Computed values

Within PBE0-D3(BJ), gaseous Zr(SiMe3)(NMe2)3 is found to have a Zr-Si distance (centre to ligand) of 2.772 Å, a Zr-N distance (centre to ligand) of 2.029 Å, an intrinsic atomic orbital charge on the central Zr of 1.16 e and a Bader charge on the central Zr of 2.15 e.
Within PBE0-D3(BJ), gaseous Zr(SiH3)(NMe2)3 is found to have a Zr-Si distance (centre to ligand) of 2.776 Å, a Zr-N distance (centre to ligand) of 2.023 Å, an intrinsic atomic orbital charge on the central Zr of 1.21 e and a Bader charge on the central Zr of 2.19 e.